a free-standing (001) film of 8 cation layers cut from polar orthorhombic (Pca21) HfO2 (polar axis c, with 2 H2O taken up on each face per 26 Å² cell, faces named by its polarization as cut) was studied in r²SCAN+rVV10 (remark: not checked against measurements; the film left that phase as it relaxed, and what it became depends on the search; sensitive to the arrangement of H), where its vacuum level at the polarization's positive face minus that at its negative face equals -0.45 eV.

Within rev-vdW-DF2//r²SCAN+rVV10, WF6 adsorbed on fluorinated bixbyite In2O3(111), with 3.4 bridging F per nm² (coverage 0.56 per nm², intact) (remark: not checked against measurements; at best metastable, as a reacted form is lower in r2SCAN+rVV10; a bond of the surface opens) is found to have an adsorption energy (negative if bound) of -0.87 eV.